DFT (r2SCAN) run on a-InGaZnO4 at a low density of 5.24 g/cm³, In atom (with a share of the trapped electrons; neighbours O at 2.06, 2.18 and 2.19 Å; nearest metal Zn at 2.63 Å; 1.86 Å from the defect) at an O vacancy (charge 0; the missing O was bonded to 1 In and 3 Zn; nearest metals Zn at 1.8 Å, In at 1.9 Å, Zn at 2.3 Å and Zn at 2.7 Å) (remark: not checked against measurements; a learned potential made the glass; with the core hole its sign may differ) finished: initial-state ΔBE(In 1s) vs. the In mean in the defect-free film = -0.09 eV, ΔE_B(In 1s, initial state) with respect to the same site in the defect-free cell = 0.10 eV